formula; space group; functional; result; experiment
CaNiSi2O6; C2/c; r²SCAN+U shifted to the HSE06 gap; "n(0) 1.72; electronic dielectric constant 2.95; index of refraction at 589 nm 1.73; birefringence in the long-wavelength limit 0.034; optical birefringence at 589 nm 0.035; V_d 66"; refractive index = 1.7513 (clinopyroxene, at 589 nm, middle principal value)
La2BiH2I; P-3m1; r²SCAN shifted to the HSE06 gap + spin-orbit coupling; "n(0) 3.16; electronic dielectric constant 9.98; index of refraction at 589 nm 3.29; birefringence in the long-wavelength limit 0.011; optical birefringence at 589 nm 0.418; direct absorption edge (α = 1 μm⁻¹) 1.34 eV"; -